DFT results

Sn2MnS2Cl2 in C2/m, No. 12 / r2SCAN+rVV10 / total magnetic moment per atom 0.00 μB/atom
Co5NiPt2 in P2/m / r2SCAN (remark: the magnetic order is undecided) / total magnetic moment per atom 1.38 μB/atom
W11TaTi8N20 in Pm, No. 6 / r2SCAN / total magnetic moment per atom 0.00 μB/atom
Re3Ta2Si in P63/mmc, No. 194 / r2SCAN / total magnetic moment per atom 0.00 μB/atom
Zr2Pa3N5 in R-3m, No. 166 / r2SCAN / total magnetic moment per atom 0.00 μB/atom
Al3OsLu2 in R-3m, No. 166 / r2SCAN / total magnetic moment per atom 0.00 μB/atom
In3Y2DyO9 in P63cm, No. 185 / HSE06 (remark: 4f moments left out) / total magnetic moment per atom 0.00 μB/atom
BiPtK in I4/mmm, No. 139 / r2SCAN+rVV10 / total magnetic moment per atom 0.00 μB/atom
Mg10Zn5RuF32 in Pmmm / r2SCAN / total magnetic moment per atom 0.00 μB/atom
Ba3NTe in Cmcm / r2SCAN (remark: the magnetic order is undecided) / total magnetic moment per atom 0.18 μB/atom
ordered Rb0.5Na0.25Li0.25SrI3 in C2/m, No. 12 / r2SCAN+rVV10 / total magnetic moment per atom 0.00 μB/atom
Sr3In8SiI32 in C2/m / optB86b-vdW / total magnetic moment per atom 0.00 μB/atom